Simulation summary

At the r²SCAN+rVV10 level, the reaction C=C + NH3 → C(NH2)-CH of one molecule with one C=C bond in hydrogenated amorphous carbon (a-C:H) with 36% H (modelled as C96H54) (at one 1.32 Å bond picked as typical, with the attacked C bonded to 3 C, and the double bond's other C to 3 C at angles of 116° and 126° to the bond) (remark: barely checked against measurements; the glass is a bond-switching model; probably about 0.2 eV too low, to judge by coupled cluster on molecules) shows a transition-state energy (relative to the free gas and the empty glass) of 3.07 eV and an activation barrier (from the molecule's lowest state beside the bond) of 3.55 eV. According to r²SCAN ΔSCF, an O atom (neighbours In at 2.07 Å (which has 6 O), In at 2.16 Å (6 O), In at 2.23 Å (6 O), In at 2.41 Å (6 O)) in amorphous indium gallium zinc oxide with an atomic ratio of In:Ga:Zn = 4:1:1 (melt-quench model no. 7, without defects) (remark: not checked against measurements; a learned potential made the glass) has a core-level O 1s binding-energy shift (relative to its element's mean in the defect-free film) of -0.84 eV. According to r²SCAN with semicore states, an O atom (bonded to 3 In and 1 Zn at 1.94 to 2.23 Å) in amorphous In-Zn-O with In:Zn = 2:1 (melt-quench model no. 5, without defects) (remark: such values missed their lab check; a learned potential made the glass) has a quadrupole coupling C_Q of ¹⁷O of -1.52 MHz. At the HSE06 on r²SCAN geometries level, an In atom (neighbours O at 2.09, 2.14, 2.15, 2.17 and 2.17 Å; nearest metal Zn at 3.09 Å; 6.31 Å from the defect) at an O vacancy holding one H (charge 0; as H on metal; the missing O was bonded to 1 In and 2 Ga; nearest metals Ga at 1.8 Å, Ga at 2.0 Å, In at 2.5 Å, In at 2.6 Å and Ga at 3.5 Å) in amorphous indium gallium zinc oxide with an atomic ratio of In:Ga:Zn = 2:3:1 (remark: a learned potential made the glass; it may ionize in a larger cell; this form is never the stable one in HSE06) shows a net s spin on the atom (in its PAW sphere) of 0.006 electrons, a net p spin on the atom (in its PAW sphere) of 0.001 electrons and a net d spin on the atom (in its PAW sphere) of 0.000 electrons. According to r2SCAN, BN (boron nitride) [P63mc] (hexagonal wurtzite, shear plane (10-10), shear direction [-12-10], cell otherwise free to deform) has a stiffness of the softest long-wavelength acoustic wave (at 21% shear strain) of 132.7 GPa. According to r²SCAN+rVV10, Mg 4-atom cluster supported on TiN(111) with a complete F layer occupying the next layer of N sites (lowest in energy among the flat-lying isomers) (remark: an idealized termination) has a shortest Mg-Mg distance within the cluster of 2.97 Å, a shortest distance to a surface F atom of 2.10 Å, a net Hirshfeld spin moment on the cluster of 0.0 μB and an adhesion energy against the free cluster frozen in this shape (positive if bound) of 2.30 eV. At the rev-vdW-DF2 level, the reaction CH3O* → HCHO* + H* on Al/Ru-terminated RuAl(110) (remark: this method missed its lab check) shows an activation barrier from the adsorbed reactant of 0.64 eV. According to r²SCAN+rVV10, the band of the bend of NH bonded to three Al (the 3rd highest in wavenumber of 3 such; 2 modes per cell) at the reacting site after the step N-H* + N-Hf(NH2)3* → (N)2Hf(NH2)2* + NH3 (earlier: HfCl4 binds at N-H and loses Cl as HCl, then NH3 replaces the grafted group's Cl with NH2, releasing HCl (three times)) on AlN(10-10) passivated with one NH2 group on every outermost Al and one H atom on every outermost N (in-plane cell area of 0.9 nm²) (remark: the product may have lower forms) has a harmonic wavenumber of the band's lowest mode of 921 cm-1, a harmonic wavenumber of the band's highest mode of 946 cm-1, a harmonic wavenumber (as seen by a field normal to the surface) of 922 cm-1 and a harmonic wavenumber (as seen by a field parallel to the surface) of 928 cm-1.